{"compound": "an O vacancy near the interface of SiO2 on the polar faces of 4H-SiC (model 3)", "system": "5.3 Å into the amorphous SiO2 from interface 1, the Si face, (0001), of 4H-SiC against SiO2, at a site bonded to 2 Si", "method": "TASK", "remark": "one site in one model; a metastable level in HSE06; not converged with the cell's size; the same calculation in HSE06 missed its lab check", "transition level above valence band of 4H-SiC (+2/+1) [eV]": 1.45}